MnVF5 in #15 was studied in r2SCAN+U and HSE06, where its static permittivity equals 8.6.